{"compound": "Sc2RuFeO6", "space_group": "R3", "method": "CHGNet 0.3.0 (machine-learned potential)", "isotropic shear modulus μ (Hill approximation) [GPa]": 34.03, "Young's modulus E in the Hill approximation [GPa]": 93.60, "second-order elastic constant C11 [GPa]": 182.9, "second-order elastic constant C12 [GPa]": 115.0, "second-order elastic constant C13 [GPa]": 98.88, "second-order elastic constant C33 [GPa]": 147.5}
{"compound": "ScAlN2", "space_group": "R-3m", "system": "+2% biaxial strain in the (0001) plane, other dimensions held", "method": "DFT (LDA)", "remark": "doubtful", "E_strain [meV per atom]": 13.96}
{"compound": "SnSi5Ge5C", "space_group": "Pm", "system": "[100] axis strained by +2%, remaining dimensions unchanged", "method": "DFT-PBEsol", "mean nearest-neighbor separation [angstrom]": 2.271, "minimum first-shell distance around Sn [angstrom]": 2.230, "longest center-to-vertex distance in the Sn coordination polyhedron [angstrom]": 2.230}
{"compound": "La2MnCoSi2", "space_group": "P-4m2", "system": "uniaxially strained by +2.4% along [110]", "method": "MACE-MPA-0 (machine-learned potential)", "E_strain [meV per atom]": 3.784, "uniaxial tensile stress (negative in compression) [GPa]": 2.445}
{"compound": "HgNiP2O7", "space_group": "C2/c", "method": "DFT (r2SCAN)", "maximum local spin moment [μ_B]": 1.730}
{"compound": "PbMg2SSe2", "space_group": "P-3m1", "method": "DFT (r2SCAN)", "average electron effective mass [m₀]": 0.36}
{"compound": "LiMoS2", "space_group": "R-3m", "method": "DFT (r2SCAN)", "density [g/cm^3]": 4.500, "mean nearest-neighbor separation [angstrom]": 2.486, "a [angstrom]": 3.318, "unit-cell parameter c [angstrom]": 19.39, "average distance from the S site to its 6 nearest neighbors [angstrom]": 2.507}
{"compound": "Zn4GeSiO8", "space_group": "I-4", "method": "DFT-PBEsol", "average volume per atom [Å³ per atom]": 11.7}